{"formula": "Sr2AgO2I", "sg": "R-3m", "xc": "PBEsol", "G_Hill [GPa]": 18.34, "VRH Young's modulus [GPa]": 48.99, "elastic constant C11 [GPa]": 80.57, "elastic constant C12 [GPa]": 39.84, "elastic constant C13 [GPa]": 30.92}
{"formula": "TlYbBr3", "sg": "Pm-3m", "case": "using the CsYbBr3 cell parameters", "xc": "PBEsol", "remark": "4f levels left out", "G_Hill [GPa]": 10.72, "VRH Young's modulus [GPa]": 27.73, "elastic constant C11 [GPa]": 54.11, "elastic constant C12 [GPa]": 6.56, "elastic constant C44 [GPa]": 5.87}
{"formula": "Mg2GeTe4", "sg": "I-42m", "xc": "WC", "remark": "doubtful: the differences between the cells may be largely numerical noise or rounding", "G_Hill [GPa]": 6.88, "VRH Young's modulus [GPa]": 18.80, "elastic constant C11 [GPa]": 38.40, "elastic constant C12 [GPa]": 14.97, "elastic constant C13 [GPa]": 21.90, "elastic constant C33 [GPa]": 22.89}
{"formula": "Ba2SnBi2", "sg": "Immm", "xc": "MACE-MPA-0 (machine-learned potential)", "G_Hill [GPa]": 13.49, "VRH Young's modulus [GPa]": 35.46, "Poisson's ratio from the Hill-averaged bulk and shear moduli": 0.315, "longitudinal wave speed cL in a polycrystal [km/s]": 2.668, "transverse elastic wave velocity in the polycrystal [km/s]": 1.387, "Debye temperature from elastic constants [K]": 136.9}
{"formula": "KCoO2", "sg": "P63/mmc", "xc": "PET-OMat-S (machine-learned potential)", "G_Hill [GPa]": 71.37, "VRH Young's modulus [GPa]": 179.2, "elastic constant C11 [GPa]": 240.3, "elastic constant C12 [GPa]": 64.43, "elastic constant C13 [GPa]": 58.47, "elastic constant C33 [GPa]": 254.1}
{"formula": "C16H4F6P2S2", "sg": "P-1", "xc": "rVV10", "remark": "doubtful: the cell isn't fully relaxed", "G_Hill [GPa]": 7.85, "VRH Young's modulus [GPa]": 20.41, "Poisson's ratio from the Hill-averaged bulk and shear moduli": 0.299}
{"formula": "Cu5Al3", "sg": "P3m1", "xc": "PBEsol", "G_Hill [GPa]": 41.74, "VRH Young's modulus [GPa]": 112.8, "elastic constant C11 [GPa]": 172.9, "elastic constant C12 [GPa]": 104.5, "elastic constant C13 [GPa]": 89.49, "elastic constant C33 [GPa]": 227.5}
{"formula": "Ga5NP4", "sg": "Imm2", "xc": "GFN1-xTB (tight binding)", "G_Hill [GPa]": 39.81, "VRH Young's modulus [GPa]": 100.5, "Poisson's ratio from the Hill-averaged bulk and shear moduli": 0.262, "empirical-model Hv [GPa]": 6.011, "longitudinal wave speed cL in a polycrystal [km/s]": 5.598, "transverse elastic wave velocity in the polycrystal [km/s]": 3.177}